First-principles data

formula, space group, system, method, remark, result
diamond-cubic Ge, Fd-3m, "Ag on Ge's site, net spin 0 μB at charge +1 and 1 μB at charge 0", HISS, "the spin is unsure; a lower electronic state was found; other motions may carry the capture; such barriers missed their lab check, and real ones can be far lower", Marcus barrier height for hole trapping at the defect with charge 0 0.00 eV
HfO2 glass, -, "from 5 simulation cells, each containing 108 atoms", r2SCAN+rVV10, a learned potential made the glass, density 9.67 g/cm³
C, "Fd-3m, No. 227", "substitutional titanium impurity (Ti_C), lowest formation energy configuration for each q", DD-r2SCAN, -, "relaxation volume (charge state -1, electron reservoir at the VBM) 12.5 Å3; relaxation volume of the defect with charge -1, electron chemical potential at the CBM 11.6 Å3; min. slope of formation energy vs. (001) biaxial tensile strain across orientational variants of the defect, q = -1, EF = VBM -686 meV/%; max. slope of formation energy vs. (001) biaxial tensile strain across orientational variants of the defect, q = -1, EF = VBM -589 meV/%; dE_f/dε for uniaxial stress ∥ [110] (ε > 0 in tension, q = -1, EF = E_VBM, min. over orientations) -339 meV/%; max ∂E_form/∂ε for [110] uniaxial stress, tension positive, maximum taken over orientations, charge state q = -1, εF = VBM -291 meV/%"
"clean c-TaN(100) substrate, distorted, after AlCl3 adsorption", -, 0.65 intact molecules per nm², r2SCAN+rVV10, "this method missed its lab check; the thin slab distorts; the surface is metastable, as it has a lower form", adsorption energy relative to ½ Al2Cl6 -2.67 eV
bare β-Si3N4 (10-10) surface, -, "surface Si atom (bonded to 3 N, and to C of the adsorbate; 0.5 Å above the adsorbate-free surface's top heavy atom) beside reacted AlMe2Cl (split into CH3Al (on N), CH3 (on Si) and Cl (on Si)), surface concentration Γ = 0.76 nm⁻²", r2SCAN on r2SCAN+rVV10 geometries, other products may be lower, "atoms-in-molecules (AIM) charge on Si in the ground state 3.02 e; final-state Bader charge of Si, including the core-hole charge 2.72 e"
alpha-quartz SiO2, "P3221, No. 154", "magnesium–hydrogen defect pair (Mg_Si–H_i), total magnetic moment 0 μB for q = +1 and 1 μB for q = 0, metastable configuration at q = 0", DD-r2SCAN, it has rearranged away from the named sites; a lower electronic state was found; one vibration describes it poorly; such values missed their lab check, "HR factor, q = +1, starting at the q = 0 geometry 77; effective vibrational energy ħΩ of the charge +1 state along the +1/0 configuration coordinate 51 meV; HR factor, q = 0, starting at the q = +1 geometry 360; effective vibrational energy ħΩ of the charge 0 state along the +1/0 configuration coordinate 15 meV; emission FWHM at 0 K for electron capture in charge state +1 1.07 eV"
the Σ13 (431)[-111] symmetric tilt grain boundary in CsCl-type RhAl, -, -, GGA-PBEsol, not checked against measurements, work of separation 3.07 J/m^2
single Ru adatom on one layer of pseudomorphic Co on Cu(100), -, -, transition-state theory on RPBE with PBEsol's prefactor, "not checked against measurements; the adatom is metastable, as it's lower once it enters or rearranges the surface; the added element's arrangement is assumed; the prefactor is assumed, and may be tenfold off", rate per path of the adatom exchange mechanism with a surface-layer atom at 25 °C 71000 s⁻¹; rate per path of the adatom exchange mechanism with a surface-layer atom at 100 °C 2.4e+06 s⁻¹; rate per path of the adatom exchange mechanism with a surface-layer atom at 250 °C 1.3e+08 s⁻¹; rate per path of the adatom exchange mechanism with a surface-layer atom at 400 °C 1.2e+09 s⁻¹
hexagonal GaN (P63mc) in which Te substitutes for 1.39% of the N (dopant concentration 6.1×10²⁰ cm⁻³), -, "periodically repeated neutral dopants, lattice constants fixed at the undoped r2SCAN values, no SOC", LAK on r2SCAN geometries, not checked against measurements, rigid-band Fermi level above the CBM of the pristine host at the same electron density 0.929 eV; rigid-band DOS at EF of the host at the same n-type carrier concentration 1.3e+21 per eV per cm³
"Sc–Fe pair (neutral atoms, isolated)", -, "energies in the center-of-mass system, collision at zero impact parameter, lowest state found", scalar-relativistic PBE0, not checked against measurements, r_min(E = 1000 eV) 0.503 Å; r_min(E = 3000 eV) 0.3368 Å
bixbyite In2O3, Ia-3, "vacancy of O, charge +2, atom: O with 4 In at 2.06 to 2.43 Å, 2.8 Å from the defect", r2SCAN ΔSCF, such values missed their lab check, "change in oxygen 1s binding energy from its perfect-crystal value 0.86 eV; O 1s BE shift due to initial-state effects, relative to the perfect lattice 0.99 eV; final-state relaxation contribution to the O 1s BE shift from the perfect-lattice value -0.13 eV"
ordinary oxygen site in the vicinity of the interface of amorphous HfO2 on amorphous In3GaZn2O8, -, "3.4 Å into the amorphous HfO2 from interface 2, total charge +1, reaction: O-H → H on another O, sought towards the channel's middle", HISS, one path at one site in one model; the products have a lower arrangement; not checked against measurements, barrier height for the reverse reaction 0.22 eV; reaction energy 0.07 eV
Al3Ti, "I4/mmm, No. 139", "interstitial carbon (C_i) diffusion, highest-energy transition state of (001) in-plane migration, C with 4 Al and 2 Ti neighbors", r²SCAN, -, lower vibrational energy ħω of C perpendicular to the migration path (host atoms fixed) 33 meV; energy ħω of the higher of the two C modes transverse to the diffusion path (frozen lattice) 104 meV
gas-phase reaction AlHEt2 → AlHEt + Et, -, -, r2SCAN-D4//PBE0-D3(BJ), not checked against measurements, bond dissociation energy at 298 K (as an enthalpy) 289.5 kJ/mol
"hydroxylated anatase TiO2(001), with 4.7 terminal OH per nm²", -, "C atom (in C11H24HfN3; bonded to H, 2 C and Hf; one of 5 alike) of reacted HfCp(NMe2)3 (turned into C11H24HfN3 (with H from the slab, on O)), coverage 0.78 per nm²", HSE06 ΔSCF on r2SCAN+rVV10 geometries, "its lab check passed, but had no case like this; the real surface's full reconstruction is left out; other products may be lower", BE(C 1s) relative to E_vac of the surface prior to adsorption (single-line experimental calibration) 289.88 eV
the gas-phase dissociation MoCp(allyl)(CO) → Mo(allyl)(CO) + Cp, -, -, PBE0-D3(BJ)//ωB97X-D3(BJ), not checked against measurements; a ground state's spin is unsure, bond dissociation energy at 0 K 4.42 eV
trimethylaluminium on clean InP(110), -, 0.68 intact molecules per nm², rev-vdW-DF2//r2SCAN+rVV10, "the same calculation in r2SCAN+rVV10 missed its lab check; counts from the monomer, though the vapour can be largely dimers", "energy of adsorption, negative when adsorption is favorable -1.19 eV"
CHCH2CHC adsorbed on the Ir (211) facet, -, -, r2SCAN+rVV10//rev-vdW-DF2, the same calculation in rev-vdW-DF2 missed its lab check, "formation energy (reference species: CH4(g), H2(g)) 3.42 eV"
rocksalt MgO, -, "interstitial fluorine (F_i), defect charge of -1", HSE, -, nearest-neighbor F–Mg distance (4 Mg atoms) 1.87 Å; stretching force constant between fluorine and each of its 4 nearest magnesium atoms 9.0 eV/Å²; nearest-neighbor F–O distance (4 O atoms) 2.16 Å; stretching force constant between fluorine and each of its 4 nearest oxygen atoms 10.8 eV/Å²
aqueous [Co(C2H4O7P2)(H2O)3]⁻ ion, -, "octahedral, quintet, ligand bound by 1 alcohol O and 2 phosphoryl O, protonated at phosphoryl O; ligand, in any protonation state: 1-hydroxyethane-1,1-diphosphonate", B3LYP-D4/C-PCM with 12 explicit outer waters, "a ligand is largely a radical, so the oxidation state is only formal", mean bond length from Co to the ligand's alcohol O 2.081 Å; mean length of the Co–O bonds to the ligand's phosphoryl donors 2.122 Å; average cobalt–water bond length 2.131 Å; number of hydrogen bonds donated to outer-sphere water molecules 6; count of accepted hydrogen bonds from outer-sphere water 11
ilmenite polymorph of TbScO3, -, zero applied stress, DFT-LDA, not checked against measurements; the ilmenite-type cell's phonons weren't tested, total energy with respect to the perovskite phase 353.4 meV per formula unit
gas-phase dissociative electron attachment e⁻ + GaCl2(Me-amd) → GaCl2⁻ + Me-amd, -, "Me-amd: N,N'-dimethylacetamidinato", B2GP-PLYP-D3(BJ)//ωB97X-D3(BJ), not checked against measurements, thermochemical threshold at 0 K 1.31 eV
monoclinic ZrO2, "P21/c, No. 14", "tellurium substitutional on oxygen (Te_O), at the O site with 3 Zr neighbors (average distance 2.09 Å), spin moment 0 μB in the +2 charge state and 1 μB in the +1 charge state, with the +1 charge state in a metastable structure", r2SCAN + one-dimensional multiphonon theory with HSE06 coupling, "it has rearranged away from the named sites; one charge is never the lowest (negative U); from an extrapolated curve; near or past the s-wave limit, so it only shows fast capture; depends on where the coupling is taken; such values missed their lab check badly, and real capture can be far faster", "direct non-radiative multiphonon capture cross-section for electrons at room temperature, defect initially in charge state +2 4e-13 cm²"
gas-phase reaction SeH(vinyl) → SeH2 + C2H2, -, -, PBE0-D3(BJ), -, absolute value of the TS imaginary frequency 1811 cm⁻¹; TS C-H bond distance (cleaving bond) 1.292 Å; TS Se-C bond distance (cleaving bond) 2.794 Å; internuclear distance of the partially formed Se-H bond in the activated complex 1.891 Å
amorphous In-Ga-Zn-O (In:Ga:Zn = 4:1:1), -, "O atom (neighbours Ga at 1.84 Å (which has 4 O), In at 2.08 Å (5 O), In at 2.14 Å (5 O), Zn at 2.32 Å (5 O); 2.85 Å from the defect) at an O vacancy holding two H (charge 0; as two H on metals; the missing O was bonded to 2 In, 1 Ga and 1 Zn; nearest metals Ga at 2.0 Å, In at 2.4 Å, Zn at 2.4 Å, In at 2.5 Å and In at 3.2 Å)", HSE06 on r2SCAN geometries, such values missed their lab check; a learned potential made the glass, C_Q(¹⁷O) -3.68 MHz; quadrupolar asymmetry parameter ηQ 0.60
P_Se in free-standing puckered monolayer SnSe, -, -, HSE, "such sites, shapes and spins missed their lab check", "M_tot (spin only, q = +1) 0.0 Bohr magnetons; shortest P–Se bond length, charge state +1 2.33 Å; q_Bader(P), charge state +1 -0.63 e; M_tot (spin only, q = -1) 0.0 Bohr magnetons; shortest P–Sn bond length, charge state -1 2.58 Å; q_Bader(P), charge state -1 -1.13 e"
bare amorphous Al2O3, -, "MoO2Cl2 adsorbed on a full inhibitor layer of (dimethylamino)trimethylsilane (bound by SiMe3(NMe2) → SiC4H12N* + CH3*; 0.9 per nm²), 1.11 nm² cell", r2SCAN+rVV10, one patch of a glass that a learned potential made, "d(Mo_ads–O_surf), shortest 2.08 Å; d(O_ads–Al_surf), shortest 1.89 Å; precursor Mo height relative to the top of the undisturbed layer (highest heavy atom) -2.1 Å; total Bader charge of the adsorbed molecule -0.51 e"
cubic Sc2O3, -, chlorine substitutional on oxygen (Cl_O), r²SCAN, -, "Q_Bader(Cl), q = +1 -0.73 e; Q_Bader(Cl), q = 0 -0.74 e; Q_Bader(Cl), q = -1 -0.75 e"
formation of RuO* and chd* from RuO(chd)* on the Ru(0001) facet, -, "chd: 1,3-cyclohexadiene", harmonic transition-state theory on rev-vdW-DF2, "this method missed its lab check on barriers; the barrier may be far too high, as the path may not begin at the reactant's lowest pose; only an estimate, as no saddle converged", "log10 of the forward rate coefficient in s⁻¹ at 200 °C -2.6; log10 of the forward rate coefficient in s⁻¹ at 300 °C 0.3; log10 of the forward rate coefficient in s⁻¹ at 400 °C 2.4; log10 of the reverse rate constant in s⁻¹ at 300 °C, per site at unit coverages 0.8"
[V(H2O)6]²⁺(aq), -, "octahedral structure, 2S + 1 = 4", B3LYP-D4/C-PCM with 12 explicit outer waters, -, average vanadium–water bond length 2.176 Å; average number of hydrogen bonds donated to outer-sphere water molecules 12; average number of hydrogen bonds accepted from outer-sphere water molecules 5
Si(001)-(2×1) with all other surface sites capped by H, -, "reaction Si2H6(g) → SiH3* + SiH3* (dissociative adsorption; SiH3 goes to the Si atom and SiH3 to the Ga atom) at the two atoms of one dimer (bare Si and bare Ga), periodic surface cell, 2.36 nm²", r2SCAN+rVV10, not checked against measurements, precursor-state adsorption energy before reaction (negative = bound) -0.46 eV; ΔE_rxn from the separated reactants to the product -1.26 eV
hexagonal La2O3, "P-3m1, No. 164", "bromine substitutional on oxygen (Br_O), at the 1a Wyckoff position with 6 La + 6 O neighbours, average distance 2.94 Å", DD-RSH-CAM, a lower state may be missing; a further charge may be stable; this method missed its lab check, most positive stable charge state 1 e